crystal & symmetry & system & method & remark & result \\
\hline
GaAl2C & P63/mmc & - & PBEsol & doubtful & density of states within about 0.4 eV of the Fermi level 0.254 states/eV per atom \\
Cs2RbNbOF5 & I4mm & (100) surface, 6.6 Å film & r2SCAN+D3(BJ)-ATM & - & work function 1.87 eV \\
Zr2SnPtSe8 & P3m1 & neutral interstitial selenium (Se_i), 36-atom cell, from the pure elements & MACE-MPA-0 (machine-learned potential) & doubtful: it includes the strain energy of another functional's geometry & formation energy 1.43 eV \\
Ba3Au4 & R-3 & copper atom occupying a gold lattice site (Cu_Au) (site 1 of 3), 1 in 16 & HSE06 & - & substitution energy 1.24 eV \\
SrSiAs2O8 & C2/m & (100) surface, 7.9 Å film & PBEsol & - & surface energy 1.85 J/m2 \\
TaS2 & R-3m & aluminum atom occupying a tantalum lattice site (Al_Ta), 1 in 8 & r2SCAN & doubtful: it includes the strain energy of another functional's geometry & substitution energy 0.53 eV \\
CrRh & P4/mmm & palladium atom occupying a rhodium lattice site (Pd_Rh), 1 in 16 & HSE06 & - & density of states within about 0.4 eV of the Fermi level 0.506 states/eV per atom \\
WRu2Al & P4/mmm & (110) surface, 6.3 Å film & vdW-DF2 & - & density of states within about 0.2 eV of the Fermi level 0.944 states/eV per atom \\
PdSe & P4_2/mmc & - & r2SCAN+SOC & - & density of states within about 0.2 eV of the Fermi level 0.300 states/eV per atom; mean Fermi velocity 2.247 10⁵ m/s \\
La2IrGe3 & P6/mmm & K substituting for La (next to 12 Ge), 1 in 8 & r2SCAN & - & lattice constant a 8.559 Å; lattice constant c 4.400 Å; mean distance from the doped site to its 12 nearest neighbours 3.372 Å; change in volume per atom 1.315 % \\
MgSc4In3 & Pmma & - & r2SCAN+D3(BJ)-ATM+SOC & - & density of states within about 0.4 eV of the Fermi level 0.735 states/eV per atom \\
La3CuSiS7 & P6_3 & arsenic atom occupying a sulfur lattice site (As_S) (site 3 of 3), 1 in 28 & r2SCAN & - & net spin moment of the cell 1 μB; largest spin moment on one atom 0.318 μB \\
NbIr2Cu & I4/mmm & iron atom occupying a copper lattice site (Fe_Cu), 20% Fe & PBEsol+DMFT & - & largest lasting moment of a d shell in the paramagnet 2.124 μB; largest instantaneous moment of a d shell 2.517 μB \\
hexagonal delafossite ScCuO2 & - & vanadium atom occupying a copper lattice site, 25% V & LDA & doubtful: the moment doesn't fit the electron count, so bands are partly filled on this k-mesh & net spin moment of the cell 1.821 μB; largest spin moment on one atom 1.433 μB \\
KRhSe2 & R3m & manganese atom occupying a rhodium lattice site (Mn_Rh), 25% Mn & PBEsol+SOC & - & net spin moment of the cell 4 μB; largest spin moment on one atom 3.789 μB; largest orbital moment on one atom, in size 0.016 μB \\
InCr4NiSe8 & F-43m & neutral selenium vacancy defect (Vac_Se) (next to 3 Cr and 1 Ni), 28-atom cell, from the pure elements & SevenNet-l3i5 (machine-learned potential) & - & formation energy 2.64 eV \\